DFT results

tetragonal Y<sub>2</sub>RhAg (No. 123)
functional: r2SCAN meta-GGA
incompressibility: 88 GPa